Calculated properties

ωB97M-V//r²SCAN+rVV10 predicts that the ligand transfer F* + ZrCl4 → Cl* + ZrFCl3, which hands Cl to a top Si atom (originally bonded to 3 O and 1 F) on α-cristobalite SiO$_2$(101) at a surface fluorine density of 4.9 nm⁻² (1.63 nm^2 surface supercell) (remark: not checked against measurements) has an adsorption energy E$_{ads}$ prior to reaction, with negative values for exothermic adsorption of -0.49 eV, a reaction energy at infinite separation of both reactants and products of 0.28 eV, an E(adsorbed products) − E(separated reactants) of -0.23 eV and a reaction energy of the product desorption step of 0.52 eV.